reaction MoCpN(CO)2* → MoN(CO)2* + (Cp)* on Mo(110) | rev-vdW-DF2 (remark: this method missed its lab check; only an estimate, as no saddle converged) | activation barrier relative to the adsorbed reactant 2.27 eV
CHOH(ads) → CH(ads) + OH(ads) on Ru(10-11) | r2SCAN+rVV10//rev-vdW-DF2 (remark: the same calculation in rev-vdW-DF2 missed its lab check) | activation barrier relative to the adsorbed reactant 0.26 eV